Calculated properties

| crystal | system | theory | remark | segregation energy from a substitutional site in bulk Al3Sc (negative if bound) (most stable site) [eV] |
|---|---|---|---|---|
| Ti on the Sc sublattice at the Σ5 (310)[001] symmetric tilt GB of Cu3Au-type Al3Sc | solute coverage of one atom per 1.06 nm² | RPBE | not checked against measurements | -0.23 |